[hybrid DFT (HSE06)] α-quartz silica, defect pair of S replacing O and B replacing Si, charge 0, spin 1/2, about C1 symmetry, nucleus: S with 1 Si at 2.09 Å, part of the defect and with the most spin (remark: the isotropic part lacks core polarization): smallest-magnitude principal component of A(³³S) = -73.0 MHz, sulfur-33 hyperfine interaction principal value of second-largest magnitude = -73.9 MHz, ³³S HFC tensor principal component (largest in magnitude) = 177 MHz